Calculated properties

Formula & Symmetry & System & measured & Theory & Remark & Result \\
\hline
NaCl-type barium oxide & - & - & band gap 3.8 eV & WC & - & computed bandgap energy 2.1 eV \\
W$_{2}$MoS$_{5}$Te & #8 & neutral S vacancy defect (Vac$_{S}$) (site 2 of 5), 27-atom cell & - & PBE0@PBE & - & computed maximum gap around the Fermi energy 1.561 eV; computed E$_{gap}$ (HOMO-LUMO) 1.561 eV \\
K2WCl6 & Fm-3m & - & a = 9.88 Å (K2PtCl6 type) & DFT (PBE) & - & cell length a 9.943 Å; ρ 3.208 g cm⁻³; mean nearest-neighbor separation 2.633 Å; minimum nearest-neighbour distance 2.380 Å \\
SnGe5Si10 & P1 & - & - & PET-OMAD-S (machine-learned potential) & - & average volume per atom 22 Å^3/atom \\
MnFeCo & Fmm2 & (100) surface, 5.5 Å film & - & DFT (PBE) & - & electron work function 3.3 eV \\
Ta3Ge2Si4 & C2 & - & - & MACE-MPA-0 (machine-learned potential) & without LO-TO splitting & highest-frequency Γ mode without LO–TO splitting 357 1/cm \\
infinite-layer SrFeO$_{2}$ & - & P-for-O substitution (P$_{O}$), 25% P & - & DFT (PBE) & - & D(E) averaged from about 0.4 eV below to about 0.4 eV above E$_{F}$ 0.531 states/eV per atom; electron spin polarization in an energy window around E$_{F}$ -35.32 %; total magnetic moment per cell 5.656 μ_B; largest on-site spin moment 2.547 μ_B \\
CdZnGe2O6 & R3 & - & - & DFT (PBE) & - & electron band mass 0.22 m₀ \\
Bi$_{2}$Te$_{2}$Se & #166 & 2D sheet, 1 layer & - & DFT-LDA & - & IP 5.5 eV \\
NiAl$_{5}$ (100) surface & #65 & 7.8 Å film & - & DFT (PBE) & - & surface energy 1.0 J/m² \\
monoclinic zirconia (001) surface & #14 & 7.8 Å film & - & DFT (PBEsol) & - & mean nearest-neighbor separation 1.987 Å; film thickness (nucleus to nucleus) 7.174 Å; minimum nearest-neighbour distance 1.959 Å \\
4H-copper & #194 & substitutional Zn (Zn$_{Cu}$) (site 1 of 2), 25% Zn & - & DFT (PBE) & - & cell length a 2.616 Å; cell length c 8.473 Å; average distance from the dopant site to its 12 nearest neighbors 2.627 Å \\
MoMn & Cmmm & (010) surface, 4.2 Å film & - & WC & - & computed bandgap energy 0.0 eV \\
Mg$_{6}$S$_{3}$Te$_{2}$Se (10$\bar{1}$0) surface & #157 & 19.2 Å film & - & DFT (PBE) & - & mean nearest-neighbor separation 2.511 Å; film thickness (nucleus to nucleus) 18.12 Å; minimum nearest-neighbour distance 2.373 Å \\
MgFeF4 & Cmmm & (010) surface, 10.2 Å film & - & DFT (PBEsol) & - & surface energy 0.6 J/m² \\
NaLiTa$_{2}$O$_{6}$ & #146 & - & - & DFT (PBE) & doubtful & electron band mass 2.62 m₀ \\